Computed values

Task: estimate the DD-PBE0 on HSE06 geometries result for substitutional lead on the zirconium site in monoclinic ZrO$_{2}$ [P2$_{1}$/c] (charge -1, spin 1/2, about C1 symmetry, nucleus: Zr with 7 O at 2.00 to 2.28 Å, 3.95 Å from the atom with the most spin) (remark: this charge is never the stable one; the isotropic part is numerically unsure by about 3 MHz; the isotropic part lacks core polarization).
Answer: isotropic hyperfine parameter a for zirconium-91 -3.24 MHz